{"compound": "La₂I₃Cl₃", "space_group": "P-6, #174", "method": "r2SCAN shifted to the HSE06 gap + SOC", "static index of refraction (electronic only)": 2.13, "electronic dielectric constant": 4.54, "refractive index at 589 nm": 2.21, "static electronic birefringence": 0.016, "birefringence (λ = 589 nm)": 0.016, "Abbe no.": 19}
{"compound": "CsNpGeI6", "space_group": "C2", "method": "HSE06", "computed minimum direct band gap [eV]": 3.20}
{"compound": "Mg6In5", "space_group": "Cmmm", "method": "r²SCAN", "C11 [GPa]": 62.7, "C12 [GPa]": 25.9, "C13 [GPa]": 34.0, "C22 [GPa]": 66.3, "C23 [GPa]": 34.7, "C33 [GPa]": 61.5}
{"compound": "Ga₂Ca₅Ge₅", "space_group": "C2/m, #12", "method": "r²SCAN", "minimum Ga–Ge interatomic distance [Å]": 2.44, "Ge–Ge nearest-neighbor distance [Å]": 2.91, "minimum Ca–Ge interatomic distance [Å]": 3.04, "minimum Ca–Ga interatomic distance [Å]": 3.11}